Ba₃O₆Se (No. 12); r²SCAN+rVV10; density: 6.23 g/cm³; energy above competing phases: -18 meV/atom; cohesive energy: 4.96 eV/atom
La₃Pt₂ (No. 148); DFT (r2SCAN); density: 9.59 g/cm³; energy above competing phases: 11 meV/atom; cohesive energy: 5.68 eV/atom; states at Fermi level: 0.89 per eV per atom
Ga₇HMg₅O₁₆ (No. 1), no spin; DFT (r2SCAN); density: 4.96 g/cm³; cohesive energy: 4.94 eV/atom
CrO₂ (No. 62); r²SCAN+U+rVV10; density: 4.54 g/cm³; energy above competing phases: 88 meV/atom; states at Fermi level: 0.14 per eV per atom; vs observed: CrO2 (P42/mnm): density = 4.9 g/cm³
Gd3AlO (P4/mbm); DFT (r2SCAN); density: 7.71 g/cm³; energy above competing phases: 22 meV/atom; cohesive energy: 5.12 eV/atom; states at Fermi level: 0.37 per eV per atom
I₈Ni₈O₄₈Pb₇Sn (No. 5); hybrid DFT (HSE06); density: 6.64 g/cm³; energy above competing phases: 13 meV/atom
Al₆CuRu₅ (No. 71); DFT (r2SCAN); density: 7.66 g/cm³; energy above competing phases: -8 meV/atom; cohesive energy: 5.45 eV/atom; states at Fermi level: 0.40 per eV per atom
AlMg₈O₃₂Sc₁₅ (No. 166); PBE0; density: 3.55 g/cm³; energy above competing phases: 45 meV/atom
In₂Sc₃Se₆ (No. 12); r²SCAN+rVV10; density: 5.02 g/cm³; energy above competing phases: 70 meV/atom; cohesive energy: 4.56 eV/atom; states at Fermi level: 0.30 per eV per atom
SrAg2GeSe4 (I222); DFT (r2SCAN); density: 5.57 g/cm³; energy above competing phases: -8 meV/atom; cohesive energy: 3.49 eV/atom
NdB (Cmcm); vdW-DF3-opt2; density: 6.42 g/cm³; energy above competing phases: 40 meV/atom; states at Fermi level: 0.73 per eV per atom
Ge₂Se₇Sr₃ (No. 14); r²SCAN+rVV10; density: 4.81 g/cm³; energy above competing phases: 6 meV/atom; cohesive energy: 4.09 eV/atom
MnFe2Ga3 (Cmmm), no spin; DFT (r2SCAN); density: 8.83 g/cm³; cohesive energy: 3.23 eV/atom; states at Fermi level: 1.458 per eV per atom
La₁₀O₃Si₈ (No. 191); DFT (r2SCAN); density: 5.65 g/cm³; energy above competing phases: 8 meV/atom; cohesive energy: 5.54 eV/atom; states at Fermi level: 0.50 per eV per atom
ordered CdTe₀.₂S₀.₈ (No. 82); DFT (r2SCAN); density: 5.01 g/cm³; energy above competing phases: 18 meV/atom; cohesive energy: 2.69 eV/atom
Ba3CaP2Br2 (Cm); DFT (r2SCAN); density: 3.99 g/cm³; energy above competing phases: 26 meV/atom; cohesive energy: 4.02 eV/atom
Li2CuAlO4 (P2/m); DFT (r2SCAN); density: 4.22 g/cm³; energy above competing phases: 14 meV/atom; cohesive energy: 4.86 eV/atom
B11 AgZr (No. 129); DFT (r2SCAN); density: 8.26 g/cm³; energy above competing phases: -27 meV/atom; cohesive energy: 4.40 eV/atom; states at Fermi level: 0.55 per eV per atom
Ni2Se (P4/nmm); DFT (r2SCAN); density: 8.40 g/cm³; energy above competing phases: 236 meV/atom; cohesive energy: 3.95 eV/atom; states at Fermi level: 0.85 per eV per atom
C1b CoMnSb; DFT (r2SCAN); density: 7.83 g/cm³; energy above competing phases: 50 meV/atom; cohesive energy: 3.62 eV/atom; states at Fermi level: 0.68 per eV per atom
Sb₂Se₂Te (No. 160); r²SCAN+D4; density: 6.01 g/cm³; energy above competing phases: 10 meV/atom
CdHo₂S₄ (No. 227); DFT (r2SCAN); density: 5.40 g/cm³; energy above competing phases: -8 meV/atom; vs observed: density = 5.28 g/cm³ (spinel, experimental)
Ni3Si (Pm-3m); DFT (r2SCAN); density: 8.17 g/cm³; energy above competing phases: -20 meV/atom; cohesive energy: 5.08 eV/atom; states at Fermi level: 0.51 per eV per atom; vs observed: density = 7.857 g/cm³ (X-ray)
Ge₂₃MnN₂₄V₇₂ (No. 42); DFT (PBEsol); density: 6.89 g/cm³; energy above competing phases: 10 meV/atom; states at Fermi level: 0.72 per eV per atom